DFT results

F at the Σ13 (31-40)[0001] symmetric tilt grain boundary in hcp Ru, 0.83 nm² per solute atom by DFT (r2SCAN) (remark: not checked against measurements; the host has moments that may be an artifact) → surface segregation energy from a substitutional site in bulk Ru, solute at its most stable site on either fracture surface (negative if bound) -5.71 eV